Calculated properties

r2SCAN+rVV10 predicts that the cesium copper oxide Cs$_3$CuO$_3$ [C2/m] has a density ρ of 5.51 g cm⁻³, an energy above the convex hull of competing phases of 13 meV/atom and an atomisation energy per atom of 3.35 eV/atom. r²SCAN gives the sodium beryllium antimonide NaBeSb [P$\bar{6}$m2] a density ρ of 3.59 g cm⁻³, an energy above the convex hull of competing phases of 31 meV/atom and an atomisation energy per atom of 2.75 eV/atom. When NaBeSb (Ni2In type, P63/mmc) is measured, the density is 3.71 g/cm³ (directly measured density). r²SCAN predicts that the lanthanum protactinium oxide LaPaO$_4$ [I4$_1$/amd] has a density ρ of 8.56 g cm⁻³, an energy above the convex hull of competing phases of 36 meV/atom and an atomisation energy per atom of 7.56 eV/atom. PBE gives intermetallic Cs$_2$Pt [Pnma] a density ρ of 6.07 g cm⁻³ and an atomisation energy per atom of 2.36 eV/atom. r2SCAN+rVV10 predicts that Rb9Mn2Se4Cl5 [I4/mmm] has a density ρ of 3.28 g cm⁻³, an energy above the convex hull of competing phases of 41 meV/atom and an atomisation energy per atom of 3.33 eV/atom. r²SCAN gives TmNi2Sn [P63/mmc] a density ρ of 9.92 g cm⁻³, an energy above the convex hull of competing phases of 6 meV/atom and a total DOS at the Fermi energy of 0.55 per eV per atom. r2SCAN+U gives the magnesium iron oxide MgFeO$_2$ [P$\bar{1}$] a density ρ of 4.76 g cm⁻³ and an energy above the convex hull of competing phases of 15 meV/atom. r2SCAN+U predicts that the silver cobalt fluoride Ag$_3$Co$_2$F$_7$ [C2] has a density ρ of 5.94 g cm⁻³ and an energy above the convex hull of competing phases of 43 meV/atom.